Within RPBE//rev-vdW-DF2, the reaction H2* → 2 H* on Ru(0001) precovered with 2.5 (Cp) per nm² (1.59 nm² cell) (remark: the clean surface's cell may differ in width; the top lies below the separated reactants or products) is found to have a change in transition-state energy from the clean surface, with both energies relative to the gas of 0.02 eV.
the aqueous equilibrium [CoCl3(H2O)3]⁻ + Cl⁻ ⇌ [CoCl4]²⁻ + 3 H2O was studied in ωB97M-V/SMD//B3LYP-D4 with 12 explicit outer waters (remark: this method missed its lab check; the method's mean absolute error on like measurements is 1.8 log units), where its base-10 logarithm of the binding constant K at 25 °C equals -4.1 and its standard Gibbs free energy of reaction at 25 °C equals 23.4 kJ mol⁻¹.
Within scalar-relativistic MP2, an isolated pair of neutral Li and Tc atoms (lowest electronic state found, relative to the separate atoms) (remark: not checked against measurements) is found to have a pair interaction energy at an interatomic distance of 1.4 Å of 4.600 eV, a pair interaction energy at an interatomic distance of 1.5 Å of 3.037 eV, a pair interaction energy at an interatomic distance of 1.6 Å of 2.029 eV, a pair interaction energy at an interatomic distance of 1.8 Å of 1.052 eV and a pair interaction energy at an interatomic distance of 2 Å of 0.188 eV.
Within r2SCAN with semicore states, a Zn atom (bonded to 4 O at 1.92 to 1.98 Å) in InGaZnO₄ (amorphous, quench rate = 3 K/ps) (no defects, quench #1) (remark: such values missed their lab check; a learned potential made the glass) is found to have a ⁶⁷Zn quadrupole coupling C_Q (eQV_zz/h) of -16.1 MHz.